formula  case  theory  result
gaseous MgMe(NH2)⁺  doublet, cation of: amido(methyl)magnesium  ωB97X-D3(BJ)  Mg–C interatomic distance 2.040 Å; Mg–N interatomic distance 2.132 Å; C–Mg–N angle 180 degrees
gaseous MgMe⁺  singlet, cation of: methylmagnesium  ωB97X-D3(BJ)  Mg–C interatomic distance 2.049 Å
gaseous Mg(nPr)Cl  -  PBE0-D3(BJ)  interatomic distance between the central magnesium atom and the carbon atom of the ligand 2.086 Å; interatomic distance between the central magnesium atom and the chlorine atom of the ligand 2.196 Å; q(Mg) of the central atom, IAO 1.45 e; Bader charge of the central Mg atom 1.59 e